Simulation summary

## CdZnGe4O10 [Amm2], ε_biax = -1.6% in the (001) plane
DFT-PBEsol results
CBM effective mass: 0.21 m0

## cubic CsSnBr3 [Pm-3m], +0.5% biaxial strain in the (110) plane
DFT-PBEsol results
remark: doubtful: the gap is so narrow that the bands may be inverted
CBM effective mass: 0.07 m0

## Li5PS4Cl2 [Amm2], +0.75% axial strain in the [010] direction
TPSS results
CBM effective mass: 1.24 m0

## Li4SiGeO6 [Cm], +2.4% axial strain in the [001] direction
vdW-DF2 results
CBM effective mass: 0.64 m0

## ordered MoSe1.25S0.75 [Cm], -0.5% axial strain in the [010] direction
DFT (LDA) results
remark: doubtful
CBM effective mass: 0.63 m0

## Ba2ScNbO6 [P4/mmm], +1% axial strain in the [110] direction
DFT-PBEsol results
remark: doubtful
CBM effective mass: 0.43 m0

## YCoO3 [R-3c]
TPSS results
remark: doubtful
CBM effective mass: 2.38 m0

## Sr2HfTiO6 [P4/mmm], at 12 GPa
optB88-vdW results
CBM effective mass: 0.63 m0

## 2H-SiC, ε_biax = +1.5% in the (0001) plane
DFT-PBE results
CBM effective mass: 0.37 m0
expt.: unstrained SiC (phase not stated): electron mass = 0.6 m_e (mean value)

## ordered SnS1.5Se0.5 [Pm], ε_biax = +3% in the (100) plane
r²SCAN+rVV10 results
remark: doubtful
CBM effective mass: 0.41 m0

## ordered Mg0.25Zn0.75Te [Pm]
DFT-PBE results
CBM effective mass: 0.10 m0

## InGaS2 [P-6m2]
PBE+rVV10L results
CBM effective mass: 0.16 m0

## InGaAl2P4 [Cm]
DFT (LDA) results
remark: doubtful
CBM effective mass: 0.34 m0

## Li6SiWO8 [Pm]
DFT-PBE results
remark: doubtful
CBM effective mass: 6.44 m0

## ordered AlAs0.5Sb0.5 [R3m], ε_biax = -0.8% in the (0001) plane
DFT-PBE results
CBM effective mass: 0.09 m0

## GeSi5C6 [Cm], same cell size and shape as PbSi5C6
GFN1-xTB (tight binding) results
CBM effective mass: 0.44 m0